Within GGA-PBEsol, Ru₆₀Al₁₅N₂₅ as a non-crystalline solid (melt-quenched) (remark: its elements have begun to separate, so it may depend on the cell's size; a learned potential made the glass) is found to have an Al–Al distance of closest approach of 2.55 Å, a smallest distance between aluminum and nitrogen atoms of 1.79 Å, a smallest distance between aluminum and ruthenium atoms of 2.37 Å, a N–N distance of closest approach of 2.43 Å, a smallest distance between nitrogen and ruthenium atoms of 1.83 Å and a Ru–Ru distance of closest approach of 2.37 Å.